Within SevenNet-0 (machine-learned potential), YScGa2N4 (Cm, no. 8) is found to have a lowest optical phonon at the zone centre (negative if imaginary) of -110.9 cm⁻¹.

Cd4Zn3Se7 (Imm2, no. 44) was studied in PET-OMAD-S+D3(BJ) (machine-learned potential), where its lowest optical phonon at the zone centre (negative if imaginary) equals 27.68 cm⁻¹.

Within PET-OMat-S (machine-learned potential), CdHgZnTe3 (P3m1, no. 156) is found to have a lowest optical phonon at the zone centre (negative if imaginary) of 22.85 cm⁻¹.

MgB2TiO6 (R-3, no. 148) was studied in MACE-MPA-0 (machine-learned potential), where its lowest optical phonon at the zone centre (negative if imaginary) equals 220.9 cm⁻¹.